- K3CoO4 (space group I-42m): r2SCAN+U maximum local moment m_max 2.35 μ_B, spontaneous magnetization 0.00 T, min(E_non-FM) − E_FM -2 meV per magnetic atom
- CaFe2O4-type NaAlSiO₄: DD-r2SCANH calculated band-gap energy 9.19 eV
- orthorhombic YCoSn (space group Pnma, No. 62): r²SCAN cell volume per atom 21.1 Å^3/atom
- K2SiH3Br (space group R3m): GGA-PBE magnetic moment 0.00 μB per atom
- Pt/Re/Ru(0001) at +1.5% strain, 220 °C: RPBE d-band center ε_d -2.85 eV, minimum energy change for swapping with a second-layer atom 0.34 eV, CO adsorption energy E_ads -1.01 eV
- CH₂F₂: PBE-D3 lattice energy 26.7 kJ/mol, volume per mole of formula units 33.7 cm³/mol, ρ_calc 1.54 g/cc
- CdTe (Cu doping 10^18/cm³, S doping 10^19/cm³, growth temp. 400°C, anion share 1): r2SCAN (remark: an upper limit) log10 of the compensating charge density in e/cm³ 12
- rhombohedral Ta₈Nb₂Hg₄C₅ (space group R3̄m, No. 166), face: (1 0 13): r²SCAN mean specific surface energy of the Wulff polyhedron 0.65 J/m², fraction of the Wulff shape covered by the predominant {hkl} family 79 %, equilibrium crystal shape (ECS) flatness 7.33, elongation of the equilibrium morphology 1, sphericity Ψ of the equilibrium particle shape 0.50, formation energy of a 5-nanometer particle -0.352 eV atom⁻¹